m-phase ZrO₂ (P21/c) containing yttrium at 6.25% and vanadium at 6.25% of all cations (stress-free, one quasi-random Zr28Y2V2O64 cell) was studied in DFT (PBEsol), where its average clamped static dielectric constant equals 22.7, its minimum principal value of the static relative permittivity tensor at fixed strain equals 17.7, its intermediate principal component of the static permittivity tensor (clamped) equals 23.9 and its largest principal static εr at constant strain equals 26.5.
Within r2SCAN molecular dynamics, one impact of a neutral 15 eV Ar atom on Cu(111) loaded with 9.1 Cl per nm², starting from the bare surface (incident along the normal, aimed at a point 0.1 Å from the highest atom, which is Cl, on a line that passes 0.11 Å from Cl 1.6 Å above the top and 1.10 Å from Cu 0.4 Å below the top, slab at 0 K) (remark: one trajectory, not a mean) is found to have a maximum depth d_max of Ar below the topmost host atom (negative above it) of -2.86 Å, a minimum projectile–Cl separation during the impact of 1.76 Å, a peak recoil kinetic energy of any single Cu atom in the slab of 6.19 eV and a peak recoil kinetic energy of any single Cl atom in the slab of 6.31 eV.
Within DD-PBE0 on HSE06 geometries, substitutional titanium on the hafnium site (Ti_Hf) in ferroelectric orthorhombic hafnium oxide (charge -1, spin 1/2, about C1 symmetry, nucleus: Ti with 7 O at 2.03 to 2.39 Å, part of the defect and with the most spin) (remark: not checked against measurements; the electron may be partly the host's own) is found to have an e²qQ/h of ⁴⁷Ti of 58.2 MHz.
Within rev-vdW-DF2, the band of the wag of H bonded to Ru and Si (the higher in wavenumber of 2 such; one mode per cell) at the reacting site before the step SiH3* → SiH2* + H* (earlier: SiH4 dissociates at its bond to H) on bare (0001)-oriented Ru (1.0 nm² cell) (remark: such values missed their lab check in r2SCAN+rVV10; other bonds also changed, which the equation doesn't show) is found to have a harmonic normal-mode frequency of 367 cm-1.
Bismuth diffusing by the vacancy mechanism in tungsten carbide (WC) in P6̄m2 (on C's site, paired with a vacancy of C) was studied in r2SCAN meta-GGA (remark: this method missed its lab check), where its extrinsic diffusion activation energy (fixed vacancy concentration) equals 3.98 eV.
Within PBEsol on HSE06 geometries, a Si dangling bond (backed by two N and one O) with added OH (charge 0; 4.2 Å into the amorphous Si4O5N2 from the interface; nearest its centre are O at 0.5 Å, H at 1.0 Å and Si at 1.3 Å) in a stack of Si₄O₅N₂/Si(001) interface (remark: atoms' shifts narrowly missed their lab check; one small model of the interface) is found to have a defect-induced Si 2p core-level binding-energy shift without final-state effects, for an individual atom 1.3 Å from the defect centre of 0.44 eV, a defect-induced O 1s core-level binding-energy shift without final-state effects, for an individual atom 2.1 Å from the defect centre of 0.13 eV, a defect-induced N 1s core-level binding-energy shift without final-state effects, for an individual atom 2.4 Å from the defect centre of 0.01 eV, a defect-induced O 1s core-level binding-energy shift without final-state effects, for an individual atom 2.5 Å from the defect centre of 0.26 eV, a defect-induced N 1s core-level binding-energy shift without final-state effects, for an individual atom 2.6 Å from the defect centre of 0.04 eV and a defect-induced Si 2p core-level binding-energy shift without final-state effects, for an individual atom 2.8 Å from the defect centre of 0.17 eV.
C on O's site near the interface of amorphous Al2O3 on β-Ga2O3(-201) (3.4 Å into the β-Ga2O3 from interface 1) was studied in HSE06 hybrid DFT (remark: one site in one model; shallow levels aren't counted; includes a wider rearrangement of the stack; a more oxidized form may be more stable; its depth differs with its charge), where its favored defect charge state with the Fermi level at EV of β-Ga₂O₃ equals 4 e and its stable charge state at EF = CBM of β-Ga₂O₃ equals -2 e.
Cp2MoH2(ads) → CpMoH2(ads) + Cp(ads) on Mo(321) with 10.8 O/nm² preadsorbed (1.67 nm² cell) was studied in RPBE//rev-vdW-DF2 (remark: the saddle has no imaginary mode on a rigid slab), where its ETS − E(gas-phase reactant) equals 0.39 eV and its ΔEa,app (covered − clean), with gas-phase reference states equals 2.64 eV.
Within HSE06 hybrid DFT, substitutional chromium on the titanium site (Cr_Ti) in anatase titanium dioxide in I4₁/amd (charge +2, spin 1, about Cs symmetry, nucleus: Cr with 6 O at 1.62 to 2.06 Å, part of the defect and with the most spin) (remark: transition-metal guests' couplings missed their lab check; a lower, rearranged state exists; the ground state is unsure; the orbital term is left out, and may be large) is found to have a ⁵³Cr isotropic hyperfine parameter a of 17.0 MHz and a b(⁵³Cr) (hyperfine convention A∥ = a_iso + 2b) of 14.1 MHz.
Within HSE06 hybrid DFT, O on N's site next to Ti on Al's site in wurtzite AlN in P63mc (in its lowest form at each charge) (remark: not checked against measurements) is found to have a lowest eigenvalue of the elastic dipole tensor in charge state 0 (positive for lattice expansion) of 2.4 eV, a second-largest principal component of the elastic dipole tensor for charge state 0 (positive if the defect expands the lattice) of 8.6 eV and a maximum eigenvalue of the elastic dipole tensor Pij for q = 0 (positive = expansive) of 11.5 eV.
the reaction Ru(acac)2(CO)2(g) + 6 AlH3(N(CH3)3)(g) → RuAl6(s) + 6 N(CH3)3(g) + 2 CH3CHCH2(g) + 6 CO(g) + 10 H2(g) (acac: acetylacetonate) was studied in ωB97M-V with measured sublimation enthalpies and rev-vdW-DF2's formation energy of the solid (remark: this method missed its lab check), where its ΔrH(298 K) equals 3.58 eV.
Within HSE06 hybrid DFT, a vacancy of B next to interstitial H in BN in F-43m (charge 0, spin 1, about C3v symmetry, nucleus: H with 1 N at 1.02 Å, part of the defect, 2.02 Å from the atom with the most spin) is found to have an isotropic ¹H HFCC a_iso of 1.56 MHz, an electron–nuclear dipolar coupling A_dip of ¹H (A∥ = A_iso + 2A_dip) of 0.02 MHz, a site spin magnetisation (Voronoi-cell integration) of 0.028 electrons and a p contribution to the site's PAW-sphere spin magnetisation of -0.001 electrons.
β-Ga₂O₃:Se (C2/m, [Se] = 6.3×10²⁰ cm⁻³, on 1.11% of O sites) (periodic array of neutral dopants, site beside 3 Ga (1 of them tetrahedral), at the undoped r2SCAN lattice, no spin-orbit coupling) was studied in TASK on r2SCAN geometries (remark: not checked against measurements), where its calculated band centre of the second-lowest impurity band in the band gap above the VBM equals 0.73 eV, its calculated bottom of the second-lowest impurity band in the gap above the valence band edge equals 0.63 eV, its calculated upper band edge of the 2nd-lowest gap impurity band above the VB edge equals 0.85 eV, its occupation of the second-lowest in-gap impurity band equals 100 %, its Se weight of the second-lowest in-gap impurity band equals 37 % and its Se neighbor projection of the second-lowest in-gap impurity band equals 8 %.
The reaction N-SiH2(NHtBu)* + H → N-SiH2* + tBuNH2 (ligand's removal by a hydrogen atom; following N-H* + SiH2(NHtBu)2 → N-SiH2(NHtBu)* + tBuNH2; the grafted Si is bonded to one NH of the surface) on β-Si₃N₄(0001) slab with 6.0 NH₂ and 6.0 NH surface sites per nm² (1.50 nm² cell) was studied in HSE06-D3(BJ)//r2SCAN+rVV10 with a CCSD(T) cluster correction (remark: not checked against measurements; includes a rearrangement after desorption; the saddle covers only part of the step), where its overall Ea (max. rise from any state to a later state, incl. desorption) equals 0.57 eV.
Within r2SCAN+rVV10, a shorted capacitor of wurtzite AlN (0001) between Ti-ended TiN(111) electrodes (8 cation planes thick, rock-salt TiN strained to fit the film, abrupt single-domain model, with 1 N added for each outermost cation at its top interface, polarized away from the top interface, at the interface that the polarization points toward) (remark: not checked against measurements; an electrode reconstructed; the film reconstructed here) is found to have a surface density of contacts between the film's Al and the electrode's Ti of 36.0 per nm², a smallest interatomic separation between film-side Al and electrode-side Ti of 2.86 Å and a mean contact distance d(Al_film–Ti_electrode) of 2.87 Å.
Within harmonic transition-state theory on rev-vdW-DF2, the reaction step RuF₅* + Al(N(CH₃)₂)2* → RuF₄* + Al(N(CH₃)₂)2F* on RuAl(110) with both Al and Ru in the terminating layer (remark: this method missed its lab check on barriers; a lower path, on which other bonds change too, may exist) is found to have a log10 k_fwd (s⁻¹ per site, unit coverages) at 200 °C of 7.5, a log10 k_fwd (s⁻¹ per site, unit coverages) at 300 °C of 8.5, a log10 k_fwd (s⁻¹ per site, unit coverages) at 400 °C of 9.2 and a 300 °C reverse rate constant per site at unit coverages, log10(k/s⁻¹) of -8.9.